Calculations on the initial uptake of MoCl5 after the inhibitor 1,3-dimethylimidazol-2-ylidene (100 Pa; a layer with a one-molecule gap in each cell wherever it stays) on bare TiN(100) against amorphous SiO2 terminated by 4.1 OH per nm² (precursor gas at 10 Pa) with transition-state theory on rev-vdW-DF2//r²SCAN+rVV10 (no better than guessing on published processes) (remark: this method missed its lab check on sticking probabilities; first steps on ideal surfaces, not a film's selectivity; one patch of a glass that a learned potential made; the slab has a lower form; this approach missed its lab check on selectivity; uptake on SiO2 may be too low; uptake on TiN(100) may be too high) yield a log10(rate on TiN(100) / rate on SiO2) at 250 °C of 2.0, a log10(rate on TiN(100) / rate on SiO2) at 400 °C of 2.5 and a log10(rate on TiN(100) / rate on SiO2) at 550 °C of 2.8.